DFT results

We ran MS-PBEl on TiSnO4 (space group I-4m2) and found that its average volume per atom is 13 Å3/atom.

When L12 Co3Pt is calculated with AM05, the heat of formation is 0.0 eV per atom.